{"compound": "underdense amorphous InGaZnO4 of density 5.53 g/cm³", "system": "O atom (bonded to 3 In and 1 Zn; 3.87 Å from the defect) at an O vacancy holding one H (charge +1; as H on metal; the missing O was bonded to 2 In and 1 Ga; nearest metals Ga at 2.0 Å, In at 2.1 Å, In at 2.7 Å, Ga at 3.0 Å and Zn at 3.3 Å)", "method": "r²SCAN", "remark": "such values missed their lab check; a learned potential made the glass", "quadrupole coupling C_Q of ¹⁷O [MHz]": 2.18, "field-gradient asymmetry η": 0.69}